Calculated properties

r2SCAN run on yttrium scandium boride (YScB4) (#191) finished: lattice constant a = 3.215 Å, lattice constant c = 7.409 Å
HSE03 run on tetragonal AgInSe2 finished: calculated widest gap near the Fermi level = 0.754 eV, calculated gap between filled and empty levels = 0.754 eV [measured: band gap 1.24 eV (chalcopyrite, direct)]
HSE06 run on CrB-type YGe (110) surface, 7.9 Å film finished: work function = 2.29 eV
rVV10 run on Hf3ZrS2Se6 (#6), ultrathin sheet, 1 layer finished: electron affinity = 5.18 eV
HSE06 run on intermetallic Mo3Ga4 (#71) finished: calculated band gap = 0.00 eV
PBEsol run on strontium manganese antimonide (SrMnSb2) (#129), (100) slab, 4.4 Å film (remark: not the ground state) finished: density of states within about 0.2 eV of the Fermi level = 0.450 states/eV per atom, spin polarisation near the Fermi level = -25.06 %, largest spin moment on one atom = 3.440 μB
r2SCAN run on MgZnPb6S6Se2 (#44) finished: formation energy = -0.72 eV per atom
HSE06 run on Ti2AlN MAX phase, point defect Li_Ti, 1 in 16 finished: density of states within about 0.4 eV of the Fermi level = 0.299 states/eV per atom
r2SCAN+D3(BJ) run on WTiMo2S8 (Pmm2), neutral Mo interstitial, 24-atom cell, from the pure elements (remark: doubtful: the cells may differ in a second way, such as a distortion that only some of them made, so their differences needn't come from the stated change) finished: formation energy = -0.01 eV
N12 run on intermetallic Ni2AuCu (#119), neutral point defect V_Au, 32-atom cell, from the pure elements (remark: doubtful: it includes the strain energy of another functional's geometry) finished: formation energy = 2.09 eV
HSE06 run on Ag3Sc2AlO6 (C2/m) finished: onset of strong absorption (10 per μm) = 4.132 eV, reflectance at 589 nm = 15.24 %, refractive index at 589 nm = 2.281, extinction coefficient at 589 nm = 0.000, refractive index at 193 nm = 1.898, extinction coefficient at 193 nm = 1.321
PET-OMat-S (machine-learned potential) run on scandium indium nitride (ScInN2) (#99), neutral point defect V_In (site 2 of 3), 48-atom cell, from the pure elements finished: formation energy = 3.64 eV
LDA run on PbSnSSe (010) surface (#8), 6.3 Å film (remark: doubtful: it includes the strain energy of another functional's geometry) finished: surface energy = 0.50 J/m²
r2SCAN run on intermetallic Au3Cu12Zn10Ag2 (#5), far pair finished: shortest distance between the two Ag atoms = 4.564 Å
HSE06 run on LaCoGeN (P4/nmm), (100) surface, 9.6 Å film (remark: doubtful: it includes the strain energy of another functional's geometry) finished: surface energy = 1.56 J/m²
HSE06 run on nickel aluminum phosphide (NiAlP) (#216), (110) slab, 11.5 Å film (remark: doubtful: it includes the strain energy of another functional's geometry) finished: surface energy = 1.17 J/m²